## Zr₄NiGaN₂ in P6̄m2, hexagonal, lattice parameters set to Ti₄NiGaN₂ values
r²SCAN results
density of states within about 0.2 eV of the Fermi energy: 0.554 states/eV per atom

## Nb₄W₂CoCu in R3̄m, rhombohedral
HISS results
density of states within about 0.2 eV of the Fermi energy: 0.512 states/eV per atom
electron spin polarization in an energy window around EF: 17.56 %
largest single-site spin moment (m_max): 1.930 Bohr magnetons

## Zr₂TiMg₃ in P4/mmm, tetragonal
r²SCAN results
density of states within about 0.2 eV of the Fermi energy: 0.641 states/eV per atom

## omega-phase titanium, +0.5% strain applied along the [0001] axis
TPSS results
remark: doubtful: the average over energy may be far from the value at the Fermi level itself, and can even change the other way
density of states within about 0.2 eV of the Fermi energy: 0.972 states/eV per atom

## V5Se2 in I4/mmm, +3% shear strain between [100] and [001]
HSE06+D3(BJ) results
density of states within about 0.2 eV of the Fermi energy: 0.551 states/eV per atom

## MnFe₂MgN in P4/mmm, tetragonal, biaxially strained by +2% in the (001) plane
HSE06 results
density of states within about 0.2 eV of the Fermi energy: 0.265 states/eV per atom
electron spin polarization in an energy window around EF: -65.02 %
largest single-site spin moment (m_max): 3.084 Bohr magnetons

## CsReCl₆ in R3̄m, rhombohedral, at 2 GPa
LDA results
density of states within about 0.2 eV of the Fermi energy: 0.612 states/eV per atom
electron spin polarization in an energy window around EF: 77.67 %
largest single-site spin moment (m_max): 1.434 Bohr magnetons

## Ti₂SSe₃ in Pm, monoclinic
LDA results
density of states within about 0.2 eV of the Fermi energy: 0.267 states/eV per atom

## LuPd₄ in I4/m, tetragonal
HSE03 results
density of states within about 0.2 eV of the Fermi energy: 0.310 states/eV per atom

## rhombohedral lanthanum iron oxide
optB88-vdW results
density of states within about 0.2 eV of the Fermi energy: 0.691 states/eV per atom
electron spin polarization in an energy window around EF: -58.33 %
largest single-site spin moment (m_max): 2.881 Bohr magnetons
measured: LaFeO3 (Pnma): ordered moment 4.6 μB (for Fe)

## Mo₂Ru₃ in P3m1, trigonal, at 4 GPa
rSCAN results
density of states within about 0.2 eV of the Fermi energy: 0.867 states/eV per atom

## cubic perovskite SrTaO₃, biaxially strained by +4.5% in the (110) plane
HSE06 results
density of states within about 0.2 eV of the Fermi energy: 0.204 states/eV per atom
strain energy: 49.40 meV/atom
average in-plane stress (tensile positive): 12.72 GPa